DFT results

intermetallic Pd2NbAl (Fm-3m), (100) facet
functional: DFT (r2SCAN)
surface formation energy: 1.91 J/m²

intermetallic YMgCd (P-62m), (30-31) facet
functional: DFT (r2SCAN)
surface formation energy: 1.12 J/m²

MgCd3Te4 (Amm2), (010) surface
functional: r2SCAN+rVV10
surface formation energy: 0.47 J/m²

barium titanium tin oxide Ba2TiSnO6 (Fm-3m), (100) facet
functional: DFT (r2SCAN)
surface formation energy: 1.16 J/m²